* AuRu2Y5 [Fmmm], neutral Y-on-Ru antisite defect (site 2 of 2), 32-atom supercell: DFT-PBEsol density of states within about 0.4 eV of the Fermi level 0.921 states/eV per atom
* RuRb2I6 [Fm-3m], (111) slab, d_slab = 12.7 Å: DFT (r2SCAN) magnetic moment 0.2 μB/atom
* Y2SrF8 [C2], (001) slab, d_slab = 15.4 Å: DFT (LDA) computed smallest direct gap 6.316 eV
* Sc2SiGeO7 [Imma]: LAK onset of strong absorption (10 per μm) 5.356 eV, reflectance at 589 nm 11.73 %, refractive index at 589 nm 2.042, extinction coefficient at 589 nm 0.000, refractive index at 193 nm 2.456, extinction coefficient at 193 nm 0.924
* Al3YO6 [C2/c], (100) slab, d_slab = 9.6 Å: DFT (r2SCAN) surface energy 2.1 J/m2
* Al4TaTi3 [C2/m], neutral H in an interstitial position, 32-atom supercell: r2SCAN+SOC density of states within about 0.4 eV of the Fermi level 0.642 states/eV per atom
* ThNa2F6 [P-31m], (11-20) slab, d_slab = 5.6 Å: DFT-PBEsol ionization potential 7.9 eV
* Hg3Cd3SeTe5 [P3m1], neutral Cd vacancy (site 2 of 3), 36-atom supercell: DFT-PBEsol (remark: doubtful: the moment doesn't fit the electron count, so bands are partly filled on this k-mesh) net spin moment of the cell 0.652 μB, largest spin moment on one atom 0.076 μB
* Sr3CaS4 [P4/mmm], (110) surface, 8.8 Å film: HISS electron affinity 1.5 eV
* NiO [R-3m]: BEEF-vdW largest spin moment on one atom 1.343 μB [measured: ordered moment 2 μB (rhombohedral, for Ni, neutron diffraction)]
* MgY3Pd2CuAl2 [Amm2], (010) surface, 6.2 Å film: r2SCAN+rVV10 work function 2.9 eV
* Al4NiRh2Ru [P4mm], (110) slab, d_slab = 8.4 Å: r2SCAN+rVV10 density of states within about 0.2 eV of the Fermi level 0.403 states/eV per atom
* ZrPtSSe3 [Pm], sheet, 3 layers: HSE06+D3 (remark: doubtful) electron effective mass 0.51 m_e
* Co4La2Ge3As [P4mm]: r2SCAN+rVV10 density of states within about 0.4 eV of the Fermi level 0.639 states/eV per atom, spin polarisation near the Fermi level -1.85 %, largest spin moment on one atom 1.028 μB
* FePd2Cu [P4/mmm], neutral Pd vacancy, 32-atom cell: SOGGA11 density of states within about 0.4 eV of the Fermi level 0.784 states/eV per atom, spin polarisation near the Fermi level -43.88 %, net spin moment of the cell 27.25 μB, largest spin moment on one atom 2.941 μB
* Mo3TaSe8 [Pm]: r2SCAN+rVV10 computed band gap 0.0 eV